Within r2SCAN, AuGaAl2Sb4 (Cm, monoclinic) is found to have a density of states within about 0.2 eV of the Fermi level of 0.374 states/eV per atom.